[r2SCAN] Na4GaICl4 (C2/m): highest zone-centre vibration of the computed cell = 197.3 cm⁻¹, energy of mixing from Na4GaI5 and Na4GaCl5 in the C2/m structure = 27.37 meV/atom
[r²SCAN+D3(BJ)-ATM] Ba3SrGe2Te8 (Pm) (remark: doubtful: it includes the strain energy of another functional's geometry): energy of formation = -1.2 eV/atom
[r2SCAN] SrCaYAgSe4 (P2/m): energy of formation = -1.9 eV/atom
[v2-sregTM] Na2AgAuSe2 (P-6m2), using the Na2AgAuTe2 cell parameters: calculated band gap = 0.0 eV